DFT results

rSCAN run on In3Ga5Al2As2Sb8 (Pm) finished: calculated band gap = 0.00 eV
PBEsol run on UPtSn (P6̄2m, hexagonal), (101̄0) facet, 19.0 Å thick film finished: calculated band gap = 0.00 eV
HSE12s run on Hf₂SnS₆ (P3̄1m, trigonal) finished: calculated band gap = 1.48 eV
HSEsol run on Ca₃Ga₄Al₂ (C2/m, monoclinic), (010) facet, 8.8 Å thick film finished: calculated band gap = 0.00 eV